Simulation summary

[r²SCAN] TlMg₆AlSn₈(BO₃)₁₆ (No. 148): density = 4.77 g/cm³, cohesive energy = 5.89 eV/atom
[r²SCAN] ZnIn₁₁N₁₂(101̄0) (No. 157): surface energy = 1.5 J/m²
[r²SCAN] Ta₄W₅Re₃C₈N₄ (No. 44): volume = 10 Å³ per atom
[the study of adsorption in HSE06 (starting from r2SCAN's structures)] Ta₁₆CuGe₄C₈Se₈(0001) (No. 160): adsorption energy of O by HSE06 = 2.88 eV
[GGA-PBEsol] Y₁₇Zr₂₀N₄₀ (No. 166): bulk modulus = 176 GPa
[r2SCANh] NaAg₁₆Hg₆RuSi₈O₃₂ (No. 5): formation energy = -1.3 eV per atom
[r²SCAN] Mg₂₄HgZn₇O₃₂ (No. 221): shear modulus = 111 GPa, Young's modulus = 273 GPa
[r2SCAN+rVV10] SiAs2Te4 (P42/m), (210) surface: surface energy = 0.3 J/m²
[OFR2] W2Au (Cmme): volume = 16 Å³ per atom
[r²SCAN] ReCoP (Pnma): largest atomic moment = 0.82 μB, magnetisation = 0.32 T, size of the spin polarisation at Fermi level = 9 %, lead of parallel spins over the best other order = 16 meV per magnetic atom
[r2SCAN, against HSE06's band edges] Ga2Si2O7 (C2/c), interstitial H: defect's donor level, below the conduction-band bottom = 1.17 eV, defect's acceptor level, above the valence-band top = 4.80 eV, defect's deepest level, from the nearer band edge = 1.17 eV, formation energy of interstitial H⁺ at the valence-band top, from H2 gas = -2.43 eV
[r²SCAN] Hf₂N (dihafnium nitride) (No. 141), (105)-oriented surface: surface energy = 2.5 J/m²